formula & space group & case & method & remark & result \\
\hline
amorphous oxide of In and Ga in the atomic ratio 3:1 & - & O atom (bonded to 3 In and 1 Ga; 3.11 Å from the defect) at an O vacancy (charge 0; the missing O was bonded to 2 In and 1 Ga; nearest metals In at 1.6 Å, Ga at 1.6 Å, In at 2.3 Å, In at 3.2 Å and Ga at 3.5 Å) & r²SCAN & such values missed their lab check; a learned potential made the glass & C_Q(¹⁷O) 3.10 MHz; electric field gradient asymmetry parameter 0.30 \\
zinc-blende InP & F-43m & S on P's site next to interstitial H, charge 0, C3v symmetry, atom: the defect's H, with 1 In as neighbours & r²SCAN & the structure may be metastable in r2SCAN & ω_E (stiffest axis, all other atoms clamped) 1331 cm^-1; ν̃_E (intermediate-stiffness axis, all other atoms fixed) 697 cm^-1; lowest principal Einstein frequency of the atom with the rest of the lattice held fixed 694 cm^-1 \\
CCHCHCHC* on Al/Ru-terminated RuAl(110) & - & - & rev-vdW-DF2 & - & shortest C–Ru bond length between adsorbate and surface 1.99 Å; shortest C–Al bond length between adsorbate and surface 2.23 Å; maximum C-C bond length within the adsorbate 1.41 Å; length of the longest C-H bond within the adsorbed species 1.10 Å \\
Si3N4/Al0.25Ga0.75N stack with interfaces on the polar Al0.25Ga0.75N faces & - & interstitial H (charge +1; 3.9 Å into the Al0.25Ga0.75N from the interface at the metal face (0001) of Al0.25Ga0.75N; nearest its centre are H at 0.0 Å, N at 1.0 Å and Ga at 2.0 Å) in a stack & PBEsol on HSE06 geometries & atoms' shifts narrowly missed their lab check; one small model of the interface & defect-induced ΔE_B(Ga 2p) (initial state, one atom 3.3 Å from the defect center, lower of 2 distinct values there) 0.40 eV; initial-state Ga 2p BE shift due to the defect for the atom with the higher of 2 distinct values 3.3 Å from its center 0.49 eV; change in initial-state N 1s binding energy caused by the defect at one atom 3.3 Å from its centre 0.42 eV; change in initial-state N 1s binding energy caused by the defect at one atom 3.4 Å from its centre 0.24 eV \\
a free-standing (111) film of 6 cation layers cut from polar orthorhombic (Pca21) ZrO2 & - & polar axis c, with 1 × (OH⁻ added on the positive face and H⁺ added on the negative face), doped with 2 N for O and 1 O vacancy per 46 Å² cell, dopants in the middle layers & r2SCAN on r2SCAN+rVV10 geometries & not checked against measurements; the doped film is only metastable & N dopant formation energy with NH3 as the source and H2O as the sink 3.053 eV per N \\
bulk AlP (F-43m) in which 3.12% of the phosphorus sites are occupied by germanium (impurity density 7.6×10²⁰ cm⁻³) & - & neutral impurities periodically arranged on sites of -43m symmetry, undoped crystal's r2SCAN cell dimensions, no spin-orbit interaction & HSE06 on r2SCAN geometries & not checked against measurements; another form is close in energy, and other methods may prefer it; unreliable, as the coarse k-mesh may polarize the carriers falsely; its carriers are neither clearly free nor bound & supercell magnetic moment per dopant atom 1 μ_B; site-projected magnetic moment of Ge 0.20 μ_B; magnetic moment on the neighbours of Ge 0.07 μ_B \\
stannic sulfide & No. 164 & 1T, tension along [2-1-10], other stresses relaxed & r2SCAN+rVV10 & - & tensile Cauchy stress σ at a strain of 1% 1.19 GPa; tensile Cauchy stress σ at a strain of 2.5% 2.78 GPa; tensile Cauchy stress σ at a strain of 5% 5.03 GPa; tensile Cauchy stress σ at a strain of 7.5% 6.83 GPa; tensile Cauchy stress σ at a strain of 10% 8.22 GPa; tensile Cauchy stress σ at a strain of 12.5% 9.35 GPa \\
alpha-cristobalite SiO2 (101) surface carrying 4.9 × 10¹⁴ single silanols/cm² & - & band of the Si-O stretch of OH bonded to Si (mixed with the motion of the slab's own bonds; bend of OH bonded to Si; the higher in wavenumber of 2 such; 2 modes per cell) at the reacting site after the step O-H* + SiMe3(OEt) → O-SiMe2(OEt)* + CH4, cell covering 1.6 square nanometres & r2SCAN+rVV10 & such values missed their lab check in r2SCAN+rVV10; the product may have lower forms & harmonic frequency ω of the band's lowest-frequency mode 975 cm^-1; harmonic wavenumber of the highest mode in the band 991 cm^-1 \\
a free-standing (100) film of 8 cation layers cut from tetragonal (P42/nmc) Hf0.5Zr0.5O2 & - & indexed on a 3.6 × 3.6 × 5.2 Å cell, Hf and Zr in alternate planes, with 3 HCl taken up on each face per 37 Å² cell & PBEsol on r2SCAN+rVV10 geometries & not checked against measurements; the bare film is only metastable & integral adsorption energy per HCl, starting from the uncovered film (negative for exothermic uptake) -1.546 eV \\
substitutional Ni on the Mo site with an adjacent H adatom in freestanding single-layer 2H-MoS2 & - & - & r2SCAN+rVV10 & not checked against measurements & pair binding energy (positive = bound) for neutral defects 2.21 eV \\
clean GaN(10-10) & - & F atom (bonded to Mo, and to Ga of the surface; F-Mo 2.10 Å, F-surface Ga 1.95 Å) of intact adsorbed MoF6, adsorption density 1.01 nm⁻² & r2SCAN ΔSCF on r2SCAN+rVV10 geometries & its lab check passed, but had no case like this & F 1s binding energy (referenced to the vacuum level of the adsorbate-free surface, calibrated to one measured line) 690.23 eV \\
the reaction Co(CH2CHCH2)(CO)3(g) + 2 SiH3N(CH3)2(g) → CoSi2(s) + CH3CHCH2(g) + 2 CH3NCH2(g) + 3 CO(g) + 7/2 H2(g) & - & - & optB88-vdW//rev-vdW-DF2 & this method missed its lab check, putting depositions too far uphill & E_elec(products) − E_elec(reactants) 3.43 eV; reaction free energy at 200 °C with each gas at 1 bar -1.18 eV; reaction free energy at 300 °C with each gas at 1 bar -2.03 eV; reaction free energy at 400 °C with each gas at 1 bar -2.87 eV \\
gas-phase ligand exchange Ru(acac)3 + BH3 → RuH(acac)2 + BH2OC(CH3)(CHC(CH3)(O)) & - & acac: acetylacetonate & ωB97M-V//ωB97X-D3(BJ) & not checked against measurements & doublet-path TS enthalpy at 298 K, elementary step 1 of 2, from separated reactants -22.4 kJ mol⁻¹ \\
cubic scandium sesquioxide & No. 206 & (H(i) + H(i)) complex, charge 0, C1 symmetry, local vibrational mode: the 4th highest of 4, mainly a rattling of the whole H2 molecule & r²SCAN & the structure may be metastable in r2SCAN & harmonic frequency 749 cm^-1 \\
oxygen-deficient ferroelectric o-phase ZrO2 (Pca2_1), uncompensated, O-site vacancy fraction 1.56% & - & (001) thin film, ε_biaxial = 0%, Zr32O63 supercell, coherent switching via Pbcm with oxygen passing through the cation layers & r2SCAN+rVV10 & not checked against measurements & switching barrier E_b 121.4 meV per formula unit; relative energy of the reversed state (initial state = 0, dopants not redistributed) 0.0 meV per formula unit; P_s along c (ΔP/2) 65.4 μC cm⁻² \\
iridium monosilicide & No. 62 & Ni(Si) defect, rich limits from the elemental reference phases or the onset of spontaneous vacancy formation, neglecting secondary compound phases & PBEsol on r2SCAN geometries & not checked against measurements & heat of solution of bulk nickel at the Ir-rich limit 1.38 eV; heat of solution of bulk nickel at the Si-rich limit 2.83 eV \\
amorphous In-Zn oxide (In:Zn = 1:3) & - & Zn atom (neighbours O at 1.93, 1.99 and 1.99 Å; H at 1.66 Å; nearest metal Zn at 2.82 Å; 1.66 Å from the defect) at an O vacancy holding one H (charge -1; as H on metal; the missing O was bonded to 1 In and 3 Zn; nearest metals In at 1.5 Å, Zn at 1.8 Å, Zn at 1.9 Å, Zn at 2.2 Å and In at 3.3 Å) & HSE06 ΔSCF on r2SCAN geometries & not checked against measurements; a learned potential made the glass; it may ionize in a larger cell; metals trap two of the electrons, and in HSE06 such forms are almost never as stable as charge +1; without the cell's charged background, about 0.2 eV higher per unit of positive charge & ΔBE(Zn 2p) relative to the Zn mean in the defect-free film 0.07 eV \\
In2O3 (amorphous) & - & O atom (bonded to 4 In at 2.09 to 2.25 Å), sample 6, generated by quenching, no defect introduced & HSE06 on r2SCAN geometries & such values missed their lab check; a learned potential made the glass & C_Q(¹⁷O) -2.02 MHz \\
amorphous In-Zn oxide (In:Zn = 1:2) & - & O atom (bonded to 2 In and 2 Zn; 2.73 Å from the defect) at an O vacancy holding two H (charge 0; as two H on metals; the missing O was bonded to 2 In and 2 Zn; nearest metals In at 2.1 Å, Zn at 2.2 Å, Zn at 2.4 Å, In at 2.8 Å and Zn at 3.0 Å) & HSE06 on r2SCAN geometries & such values missed their lab check; a learned potential made the glass; includes a lasting rearrangement of the glass & C_Q(¹⁷O) 2.26 MHz \\
the gas-phase oxidative addition Rh(Me-amd)(CO) + CH3CH2I → Rh(Me-amd)(C2H5)I(CO) & - & Me-amd: N,N'-dimethylacetamidinate & ωB97M-V//ωB97X-D3(BJ) & this method missed its lab check on transition metals' reaction enthalpies & enthalpy of reaction at 298 K -169.9 kJ mol⁻¹; reaction free energy ΔG at 100 °C and 1 bar -99.6 kJ mol⁻¹; reaction free energy ΔG at 200 °C and 1 bar -80.0 kJ mol⁻¹; reaction free energy ΔG at 300 °C and 1 bar -60.4 kJ mol⁻¹; reaction free energy ΔG at 400 °C and 1 bar -40.9 kJ mol⁻¹ \\
single Ta adatom on monolayer MoSe2 & - & - & PBEsol & the same calculation in r2SCAN+rVV10 missed its lab check on metal adatoms; a closer site of lower spin may have been missed; the adatom is metastable, as it's lower once it enters or rearranges the surface & adatom adsorption energy, E_ads = E(slab+atom) − E(slab) − E(atom) -2.842 eV \\
molybdenum & No. 229 & periodically ordered alloy containing 1 P_Mo per 16 Mo lattice sites, neutral Mo15P supercell, space group Pm-3m, uniaxial tension along [100], transverse stresses relaxed & r²SCAN & - & transverse strain ε_⊥ orthogonal to [010] and the load under an applied tensile strain of 15% -4.7 % \\
hydrogen-terminated Si0.5Ge0.5 (100)-(2×1) with singly capped dimer atoms, modified by adding 3.3 × 10¹⁴ cm⁻² of HCl & - & recoil ejection of GeHSiCl3 from the surface, one trajectory at a recoil energy of 9.963 eV, collective outward-normal kick to GeHSiCl3, 1 Ge-Ge and 1 Ge-Si surface bonds, Ge 3.46 Å below the highest atom, 1.22 nm² cell, 0 K & r2SCAN molecular dynamics & - & magnetic moment summed over the atomic spheres of the GeHSiCl3 at 178.99 fs 0.07 μ_B \\
bare Ge(100)-p(2×2) surface with asymmetric dimers & - & one impact of a neutral 50 eV Ar atom, normal incidence, aimed 0.1 Å from the topmost Ge atom, impact parameters 0.10 Å to top-layer Ge and 1.87 Å to Ge lying 1.6 Å below the top, slab temperature 0 K, at maximum force on the projectile & RPBE on r2SCAN geometries & not checked against measurements; one trajectory, not a mean & potential energy U, with U = 0 for the slab at rest and the projectile infinitely far away 31.76 eV \\